Calculated properties

1. PtOS (P4/nmm), on the lattice of ZrOS: WC lowest q = 0 optical phonon frequency ν_opt (minus sign if imaginary) -372.9 cm^-1
2. chalcopyrite GaCuTe2, +0.8% isotropic strain within the (001) plane: DFT-PBE lowest q = 0 optical phonon frequency ν_opt (minus sign if imaginary) 56.22 cm^-1
3. calcium zirconium oxide (CaZrO3) (#156): SevenNet-l3i5+D3(BJ) (machine-learned potential) lowest q = 0 optical phonon frequency ν_opt (minus sign if imaginary) 160.2 cm^-1
4. scandium gallium oxide (ScGaO3) (#155): SevenNet-l3i5 (machine-learned potential) lowest q = 0 optical phonon frequency ν_opt (minus sign if imaginary) 155.5 cm^-1
5. tetragonal FeZr2, +1.5% uniaxial strain parallel to [100]: DFT-r2SCAN lowest q = 0 optical phonon frequency ν_opt (minus sign if imaginary) 78.14 cm^-1
6. ordered In0.5Ga0.5Te (#187): PBE+D3(BJ) lowest q = 0 optical phonon frequency ν_opt (minus sign if imaginary) 20.06 cm^-1
7. ordered Hf0.75Ti0.25Se2 (#12): PET-MAD-S 1.6 (machine-learned potential) lowest q = 0 optical phonon frequency ν_opt (minus sign if imaginary) 42.98 cm^-1
8. potassium lead tin chloride (K2PbSnCl6) (#123): PET-OMat-S (machine-learned potential) lowest q = 0 optical phonon frequency ν_opt (minus sign if imaginary) -62.97 cm^-1
9. Sn3S2Se (#164), at the lattice parameters of Pb3S2Se: DFT-PBE lowest q = 0 optical phonon frequency ν_opt (minus sign if imaginary) -83.98 cm^-1
10. InGa3AlN5 (R3m): GFN1-xTB (tight binding) lowest q = 0 optical phonon frequency ν_opt (minus sign if imaginary) 51.86 cm^-1
11. intermetallic NaCa (#123): SevenNet-0 (machine-learned potential) lowest q = 0 optical phonon frequency ν_opt (minus sign if imaginary) 77.44 cm^-1
12. SnBiBr (P3m1): r2SCAN+rVV10 lowest q = 0 optical phonon frequency ν_opt (minus sign if imaginary) 48.75 cm^-1